DFT results

According to r2SCAN, KAgZnS2 (space group P2/c) has a mean distance from the Zn site to its 4 nearest neighbours of 2.374 Å.